[rev-vdW-DF2] P-adatom-covered hexagonal MoSi2(10-11) (Si-terminated), lateral cell area: 1.07 nm² (remark: not checked against measurements; at best metastable in rev-vdW-DF2): mean formation energy per adsorbate (16.9 per nm², against PH3(g) and H2(g)) = -0.32 eV
[optB88-vdW//rev-vdW-DF2] an adlayer of HCOO on Ru(10-15), 1.35 nm² cell: mean formation energy per adsorbate (8.9 per nm², against H2O(g), CH4(g) and H2(g)) = 0.79 eV
[optB88-vdW//rev-vdW-DF2] molybdenum (111) substrate carrying an adsorbed layer of atomic silicon, lateral cell area: 1.2 nm²: mean formation energy per adsorbate (0.8 per nm², against SiH4(g) and H2(g)) = -1.71 eV, mean formation energy per adsorbate (5.8 per nm², against SiH4(g) and H2(g)) = -1.87 eV, mean formation energy per adsorbate (6.7 per nm², against SiH4(g) and H2(g)) = -1.67 eV, mean formation energy per adsorbate (8.3 per nm², against SiH4(g) and H2(g)) = -1.40 eV, mean formation energy per adsorbate (11.6 per nm², against SiH4(g) and H2(g)) = -1.10 eV, mean formation energy per adsorbate (14.1 per nm², against SiH4(g) and H2(g)) = -0.94 eV